Compound	Space group	Functional	Result
BaSr₂GaO	P4/mmm, No. 123	r²SCAN+rVV10	d ln μ/d ln V of the magnetic moment μ 1.60; bulk modulus of elasticity 40.6 GPa
ScCoPdAl	F4̄3m, No. 216	r²SCAN	mean Bader effective charge Q_B of Sc 1.55 e; mean Bader effective charge Q_B of Co -0.89 e; mean Bader effective charge Q_B of Pd -1.88 e; mean Bader effective charge Q_B of Al 1.22 e
RhPd₆Ag	P4/mmm, No. 123	r²SCAN	stiffness coefficient c11 232 GPa; stiffness coefficient c12 145 GPa; stiffness coefficient c13 151 GPa; stiffness coefficient c33 228 GPa; stiffness coefficient c44 85.7 GPa; stiffness coefficient c66 85.0 GPa
Ac₂MgCoO₆	Fm3̄m, No. 225	r²SCAN+U	electron DOS mass m_de 19 m_e; effective density of states in the conduction band at 300 K 2.1e+21 cm⁻³; energy separation to the next conduction band of the same spin 0.01 eV; effective mass of holes 3.8 m_e; hole density-of-states effective mass 7.1 m_e; effective valence band density of states (300 K) 4.8e+20 cm⁻³
Li₄PbPdO₆	C2, No. 5	r²SCAN	energy separation ΔE to the next valence band 0.13 eV
TiNi₉Ga₂	P4/mmm, No. 123	r²SCAN	real permittivity ε′ at 633 nm -14; imaginary permittivity ε″ at 633 nm 29
Na₅GaGe₂	P2₁/m, No. 11	r²SCAN	Ga–Ge nearest-neighbor distance 2.33 Å; Na–Ge nearest-neighbor distance 2.94 Å
MgSb₂H₂F₁₄	Pnma, No. 62	r²SCAN	magnitude of the H quadrupole coupling constant 0.228 MHz; highest H NQR frequency 0.172 MHz
CaAg(CO3)2	C2/c	r²SCAN shifted to the HSE06 gap	theoretical E_onset − E_g 0.00 eV; optical absorption edge at 10 μm⁻¹ (direct transitions only) 1.58 eV; ideal solar cell efficiency for a 0.5 μm thick absorber with direct absorption only 32.1 %
TiTeS	P21/m	r²SCAN+rVV10	atomic volume 24.3 Å³ per atom
LiAuIn₂Te₄	I4̄2m, No. 121	r²SCAN+rVV10	theoretical bandgap energy 0.61 eV
Ba₄Bi₃MgO₁₂	Im3̄m, No. 229	r²SCAN	density of states at the Fermi level with spin-orbit coupling 0.08 per eV per atom